r2SCAN meta-GGA predicts that CaGe2Pt [#71] has a reflectance (450 nm) of 44 %, a reflectance (550 nm) of 48 %, a reflectance (633 nm) of 50 % and a reflectance (650 nm) of 50 %. r2SCAN meta-GGA gives AgIn3Zr4 [#139] a reflectance (450 nm) of 46 %, a reflectance (550 nm) of 45 %, a reflectance (633 nm) of 45 % and a reflectance (650 nm) of 46 %. r2SCAN meta-GGA predicts that BaPt3 [#166] has a reflectance (450 nm) of 50 %, a reflectance (550 nm) of 55 %, a reflectance (633 nm) of 55 % and a reflectance (650 nm) of 55 %. r2SCAN meta-GGA gives Cu2Rh2Zn3 [#166] a reflectance (450 nm) of 52 %, a reflectance (550 nm) of 57 %, a reflectance (633 nm) of 57 % and a reflectance (650 nm) of 57 %. r2SCAN meta-GGA predicts that Ca2LaMg5 [#139] has a reflectance (450 nm) of 58 %, a reflectance (550 nm) of 69 %, a reflectance (633 nm) of 66 % and a reflectance (650 nm) of 65 %. r2SCAN meta-GGA gives La3Mg2Zn9 [#71] a reflectance (450 nm) of 64 %, a reflectance (550 nm) of 62 %, a reflectance (633 nm) of 63 % and a reflectance (650 nm) of 63 %. r2SCAN meta-GGA predicts that Ti2TaCu [P4/mmm] has a reflectance (450 nm) of 52 %, a reflectance (550 nm) of 54 %, a reflectance (633 nm) of 64 % and a reflectance (650 nm) of 65 %. r2SCAN meta-GGA predicts that MgMn2Zr3 [#123] has a reflectance (450 nm) of 54 %, a reflectance (550 nm) of 56 %, a reflectance (633 nm) of 58 % and a reflectance (650 nm) of 59 %.